First-principles data

compound	space group	theory	result
BaAu₃Si	R3m	r2SCAN meta-GGA	plasma energy 4.73 eV; root mean square (RMS) electron velocity on the Fermi surface 8.47 ×10⁵ m/s; ρ0λ product 19.1 ×10⁻¹⁶ Ω m²; lowest free-carrier plasma energy 4.63 eV; maximum plasma frequency 4.92 eV; product of bulk resistivity and mean free path (ρ0λ) along the optimal axis 17.7 ×10⁻¹⁶ Ω m²
FeCo₇	Fm3̄m	r2SCAN meta-GGA	nearest-neighbour spacing d(Co–Co) 2.49 Å; closest Fe–Co contact distance 2.49 Å
LaPt₃Al₂	P6/mmm	r2SCAN meta-GGA	400–700 nm absorption cross section per volume of a sphere in water in the small-particle limit 25 μm²/μm³; 700–1350 nm absorption cross section per volume of a sphere in water in the small-particle limit 5.8 μm²/μm³
RhSiTe	P2₁/c	r2SCAN meta-GGA	density of states effective mass for electrons 0.90 m0; effective density of states in the conduction band at 300 K 2.1e+19 per cm³; CB1–CB2 separation 0.00 eV; mh* 0.37 m0; hole DOS effective mass 1.2 m0; hole effective density of states (Nv) at 300 K 3.2e+19 per cm³
Ba₃Ru₂O₇	I4/mmm	r2SCAN meta-GGA	lightness in the CIE L*a*b* color space 46; CIELAB a* -4; CIELAB b* -13; chroma (C*ab) 13
BaPd₂AsP	I4/mmm	r2SCAN meta-GGA	400–700 nm absorption cross section per volume of a sphere in water in the small-particle limit 21 μm²/μm³; 700–1350 nm absorption cross section per volume of a sphere in water in the small-particle limit 10 μm²/μm³
CoPt6Cu	Fm-3m	r2SCAN meta-GGA	unscreened Drude plasma energy 5.74 eV; plasmonic figure of merit −ε′/ε″ at 633 nm 0.81; solar absorptance αs (opaque) 25 %; VLT (10 nm film) 18 %; mean imaginary part of the interband dielectric function from 800 to 2500 nm 74
NbV₅Sn₂	P4̄m2	r2SCAN meta-GGA	Fermi-level DOS including spin-orbit effects 0.80 per eV per atom
MgNiSb	Pnma	r2SCAN meta-GGA	density of states at the Fermi energy 0.47 per eV per atom
IrSnBi	F4̄3m	HSE06 hybrid DFT	computed energy band gap 0.00 eV
Rh2Sn3	P63/mmc	r2SCAN meta-GGA	closest Rh–Sn contact distance 2.64 Å
LiY₂MoO₆	P2₁/c	r2SCAN+U shifted to the HSE06 gap	static refractive index n(0) 2.21; ε∞ 4.88; RI at 589 nm 2.36; optical birefringence (λ → ∞) 0.119; optical anisotropy Δn (589 nm) 0.309; photon energy at which the direct absorption coefficient reaches 1 μm⁻¹ 1.86 eV
CsCoRuF₆	P1̄	HSE06 hybrid DFT	maximum magnitude of the atomic-sphere moment μ(Co) 2.63 μ_B; maximum magnitude of the atomic-sphere moment μ(Ru) 0.64 μ_B
SrMg₂InSn	I4mm	r2SCAN meta-GGA	absorptive part of the interband relative permittivity at 0.5 eV 7.7; absorptive part of the interband relative permittivity at 0.75 eV 4.1; absorptive part of the interband relative permittivity at 1 eV 9.3; absorptive part of the interband relative permittivity at 1.25 eV 17; absorptive part of the interband relative permittivity at 1.5 eV 24; absorptive part of the interband relative permittivity at 2 eV 24
PdGaAl	F4̄3m	r2SCAN meta-GGA	unscreened Drude plasma energy 8.71 eV; position of the lowest plasmon resonance 16.05 eV; plasmonic figure of merit −ε′/ε″ at 633 nm 4.4; solar absorptance αs (opaque) 19 %; VLT (10 nm film) 57 %; mean imaginary part of the interband dielectric function from 800 to 2500 nm 14
MgRh₅In₄	P4/mmm	r2SCAN meta-GGA	Rh 4d PDOS per atom integrated over occupied states 8.6; EF-referenced center of mass of the occupied Rh 4d partial DOS -2.41 eV; In 5s PDOS per atom integrated over occupied states 1.0; EF-referenced center of mass of the occupied In 5s partial DOS -6.92 eV; In 5p PDOS per atom integrated over occupied states 2.0; EF-referenced center of mass of the occupied In 5p partial DOS -4.13 eV
Hf₃RhN	Cmcm	r2SCAN meta-GGA	R(450 nm) 44 %; R(550 nm) 52 %; R(633 nm) 53 %; R(650 nm) 54 %
Mg₈PdZn₂	C2/m	r2SCAN meta-GGA	absorptive part of the interband relative permittivity at 0.5 eV 118; absorptive part of the interband relative permittivity at 0.75 eV 51; absorptive part of the interband relative permittivity at 1 eV 34; absorptive part of the interband relative permittivity at 1.25 eV 38; absorptive part of the interband relative permittivity at 1.5 eV 43; absorptive part of the interband relative permittivity at 2 eV 20
Ni2Cu2Zn3	Cmmm	r2SCAN meta-GGA	density of states at the Fermi energy 0.33 per eV per atom
eta-phase Ti₄Fe₂O	-	r2SCAN meta-GGA	mean Bader charge on titanium atoms 1.17 e; mean Bader charge on iron atoms -1.61 e; mean Bader charge on oxygen atoms -1.47 e
Ba₂NiSbN	P4/mmm	r2SCAN+rVV10	mean Bader charge on barium atoms 1.27 e; mean Bader charge on nickel atoms 0.17 e; mean Bader charge on antimony atoms -1.34 e; mean Bader charge on nitrogen atoms -1.38 e
V2RuSi	Ama2	r2SCAN meta-GGA	(ρλ)_max (worst transport axis) 12.3 ×10⁻¹⁶ Ω m²
Ba₃LaPt₂O₉	C2/c	r2SCAN meta-GGA	local magnetic moment on Pt 0.17 μ_B
SrPt2In2	P21/m	r2SCAN meta-GGA	Sr-4d N(EF) per eV per Sr atom 0.35; Pt-5d N(EF) per eV per Pt atom 0.26; In-5s N(EF) per eV per In atom 0.090; In-5p N(EF) per eV per In atom 0.49
BaCu6Si2	P4/mmm	r2SCAN meta-GGA	lightness in the CIE L*a*b* color space 81; CIELAB a* -2; CIELAB b* 5; chroma (C*ab) 5
La₂Pd₄ZnAl₃	P4̄m2	r2SCAN meta-GGA	(ρλ)_max (worst transport axis) 35.4 ×10⁻¹⁶ Ω m²
TlCuTiTe₃	P2₁/m	r2SCAN with spin–orbit coupling	magnitude of the valence-band spin splitting 0.00 meV; linear-in-k valence-band spin-splitting parameter 0.00 eV Å; conduction band spin-splitting energy 0.00 meV; linear spin-splitting coefficient of the conduction band 0.00 eV Å
Li₂Ag₂Au₂InAl	P4̄m2	r2SCAN meta-GGA	Ag-4d N(EF) per eV per Ag atom 0.051; Au-5d N(EF) per eV per Au atom 0.079; In-5s N(EF) per eV per In atom 0.080; In-5p N(EF) per eV per In atom 0.58; Al-3p N(EF) per eV per Al atom 0.53
Zr₉W₄B	P6₃/mmc	r2SCAN meta-GGA	plasma energy 1.67 eV; root mean square (RMS) electron velocity on the Fermi surface 1.73 ×10⁵ m/s; ρ0λ product 32.8 ×10⁻¹⁶ Ω m²; lowest free-carrier plasma energy 1.51 eV; maximum plasma frequency 1.95 eV; product of bulk resistivity and mean free path (ρ0λ) along the optimal axis 23.9 ×10⁻¹⁶ Ω m²
YPd2Ga	Pnma	r2SCAN meta-GGA	Ga 4p PDOS per atom integrated over occupied states 2.3; EF-referenced center of mass of the occupied Ga 4p partial DOS -2.89 eV
RuV₃S₆	P6₃22	r2SCAN meta-GGA	Ru 4d PDOS per atom integrated over occupied states 7.0; EF-referenced center of mass of the occupied Ru 4d partial DOS -3.04 eV; V 3d PDOS per atom integrated over occupied states 3.9; EF-referenced center of mass of the occupied V 3d partial DOS -2.74 eV; S 3p PDOS per atom integrated over occupied states 4.4; EF-referenced center of mass of the occupied S 3p partial DOS -4.52 eV
SrMg₂Ag₉	R3̄m	r2SCAN meta-GGA	mean atomic volume 20.4 A^3/atom